With HSE06, as a correction to r2SCAN+rVV10, we obtain for the (110) surface of cubic AsGa an ionisation energy by HSE06 of 5.28 eV and an electron affinity by HSE06 at the most stable face of 3.85 eV. Experimentally, the (110) surface of AsGa (F-43m) has an ionisation energy of 5.5 eV (zinc blende, single crystal, (110) face, cleaved in UHV) and an electron affinity of 4.07 eV (single crystal, (110) face, photoelectric threshold minus gap).
With rev-vdW-DF2, we obtain for InSiS3 (space group P-31m) an energy of formation of -0.6 eV per atom.